First-principles data

gas-phase RuH₂(PF₃)₃ + Si₂H₆ → RuH₂(SiH₃)₂(PF₃)₃ oxidative addition transition state, singlet path by ωB97X-D3(BJ) -> breaking-bond distance r(Si–Si) 2.36 angstrom, breaking-bond Si-Si bond order (Mayer) 0.85, shorter incipient Ru-Si bond distance 2.87 angstrom, Mayer bond order between Ru and Si in the shorter forming bond 0.26, longer forming Ru-Si bond length 3.02 angstrom, ruthenium–silicon Mayer bond order, longer forming bond 0.21
amorphous In-Ga oxide (In:Ga = 1:2), In atom (bonded to 5 O; 3.91 Å from the defect) at an O vacancy holding one H (charge +1; as H on metal; the missing O was bonded to 1 In and 2 Ga; nearest metals Ga at 1.7 Å, In at 2.0 Å, Ga at 2.6 Å, Ga at 3.3 Å and In at 3.4 Å) by r²SCAN (remark: not checked against measurements; a learned potential made the glass; without the cell's charged background, about 0.2 eV higher per unit of positive charge; with the core hole its sign may differ) -> In 1s binding energy shift without final-state effects, relative to the In average in the defect-free film -0.02 eV, initial-state In 1s core-level binding energy shift relative to the same atom in the defect-free structure 0.11 eV
amorphous Si₂N₂O with 1.7 × 10¹⁴ NH₂/cm², 3.4 × 10¹⁴ OH/cm² and 3.4 × 10¹⁴ NH/cm², etch step (*N)(*O)2Si(NH2) + H2O(g) → (*O)2Si(NH2)(OH) + *NH (H2O breaking the Si-N back bond), at the Si that starts bonded to O at 1.63, O at 1.64, N at 1.71 and N at 1.72 Å, whose 1.72 Å bond breaks, 1.18 nm² cell by r2SCAN+rVV10 (remark: not checked against measurements; one patch of a glass that a learned potential made; one site of one small amorphous model; the surface is metastable, as it has a lower form) -> binding energy of the reactant to the surface (negative if bound) -0.92 eV, product energy relative to the separated reactants at the best site found -0.18 eV
monoclinic hafnium dioxide (P2₁/c), Mg–W complex (Mg_{Hf}–W_{Hf}), charge 0, atom: Mg with 7 O at 2.04 to 2.38 Å, part of the defect by r²SCAN -> ground-state Bader charge of Mg 1.71 e
V2N (P-31m), Re migration by the vacancy mechanism, on V's site, paired with a vacancy of V by RPBE on r2SCAN geometries (remark: the same calculation in r2SCAN missed its lab check) -> Ea for diffusion at constant cv 2.87 eV
NiSi(010) surface step SiCl₂I(ad) → SiCl₂(ad) + I(ad) (Ni/Si-terminated, cell edges b < a < c) by harmonic transition-state theory on RPBE//rev-vdW-DF2 -> log₁₀ of the forward rate constant kf (s⁻¹) at 200 °C 11.2, log₁₀ of the forward rate constant kf (s⁻¹) at 300 °C 11.5, log₁₀ of the forward rate constant kf (s⁻¹) at 400 °C 11.7, log10(k_rev/s⁻¹) at 300 °C, per site at unit coverages 5.4
elementary step Mo(PF₃)₆* → Mo(PF₃)₅* + PF₃* on Mo(110) at an O precoverage of 6.8 nm⁻², 1.75 nm² cell by RPBE//rev-vdW-DF2 (remark: this method puts whole depositions too far uphill; a bond is so stretched that an adsorbate may be little more than its pieces) -> ΔE of reaction with adsorbates at infinite separation 1.41 eV
RuSi (Pm-3m), In on Si's site, rich limits set by the pure elements or spontaneous vacancies, ignoring other compounds by r²SCAN (remark: not checked against measurements) -> dissolution energy of In from bulk In (Ru-rich) 1.59 eV, dissolution energy of In from bulk In (Si-rich) 1.86 eV
isolated Mg adatom at the A step of stepped Re(0001) (square microfacet) by PBEsol -> adsorption energy difference between the foot of the step and the terrace (step minus terrace, negative if the step is favored) -0.628 eV
dissociation of adsorbed IrCl(CO) into adsorbed IrCl and CO on the Al/Ir-terminated IrAl(110) surface bearing 4.9 I atoms per nm², 1.02 nm² cell by rev-vdW-DF2 -> stretched Ir-C bond length in the TS geometry (bond breaking) 3.67 angstrom, absolute value of the transition-state imaginary frequency, frozen slab 146 cm-1, net charge on the adsorbate at the saddle point (Bader partitioning) -1.63 e, ZPE difference between transition state and initial state -0.04 eV
Cu at the Ir/SiO₂ coincidence phase boundary, (111) plane of Ir against the O-terminated (0001) plane of α-quartz SiO₂, one solute atom per 0.83 nm², matched at 13:4 surface cells, rotated by 13.9°, SiO2 strained by -0.4% and -0.4% by RPBE (remark: the same calculation in r2SCAN missed its lab check; an idealized interface, with no sites tried inside the SiO2; the partner has distorted; may depend strongly on the coverage; the fracture surfaces are metastable; the bare oxygen-rich face may have a lower form) -> solute-induced change in the work of separation per solute atom in the Rice-Wang model, solute on the Ir side after fracture (negative = embrittling) 0.31 eV
alpha-aluminium oxide, Cd atom occupying an Al lattice site (Cd_{Al}), charge 0, spin 1/2, about C1 symmetry, nucleus: O with 3 Al at 1.82 to 1.95 Å and 1 Cd at 2.23 Å, 2.67 Å from the atom with the most spin by HSE06 -> ¹⁷O A-tensor eigenvalue of smallest magnitude 5.26 MHz, principal component of A(¹⁷O) with the second-largest magnitude 5.47 MHz, ¹⁷O principal hyperfine coupling constant (largest in magnitude) -23.3 MHz, core spin-polarisation contribution to A_iso(¹⁷O) 7.79 MHz
cubic OsAl (Pm3̄m), unsupported Ø 0.57 nm nanowire with [110] axial orientation, made, 8 atoms per repeat, as Al4Os4 by r²SCAN -> bond deficit of the ideal cut normalised to the bulk bond count (r_cut = 3.12 Å) 46 %, proportion of under-coordinated atoms in the unrelaxed, as-cut geometry 100 %
bixbyite In2O3 (Ia-3), Al on In's site next to Hf on In's site, charge +1, on the In site with 6 O at 2.18 Å and the In site with 6 O at 2.13 to 2.23 Å, atom: Hf with 6 O at 2.05 to 2.18 Å, part of the defect by r²SCAN -> ground-state Bader charge of Hf 2.62 e
wurtzite gallium(III) nitride (P6₃mc), B–Fe complex (B_{Ga}–Fe_{Ga}), charge -1, spin 2, about C1 symmetry, nucleus: Ga with 4 N at 1.92 to 1.96 Å, 3.18 Å from the atom with the most spin by HSE06 (remark: the isotropic part lacks core polarization) -> Fermi contact term for ⁶⁹Ga 8.35 MHz, anisotropic part (A∥ − a_iso)/2 of the ⁶⁹Ga hyperfine interaction 0.69 MHz
decomposition of surface-bound SiH₂Cl₂ to surface-bound SiHCl₂ and H on Si-terminated IrSi(011) (b < a < c) bearing an F precoverage of 10.2 per nm², 1.57 nm² cell by r2SCAN+rVV10//rev-vdW-DF2 (remark: the same calculation in rev-vdW-DF2 missed its lab check on clean surfaces' barriers; the surface itself rearranges; the layer rearranges into a lower form than its reference; an adsorbed state may be short-lived; it may split as it lands; the layer has a lower arrangement that the search missed; counts from the reactant's rearranged layer; the search may have missed a lower arrangement of the layer; may include a further rebuilding of the surface) -> Ea from the adsorbed reactant 0.40 eV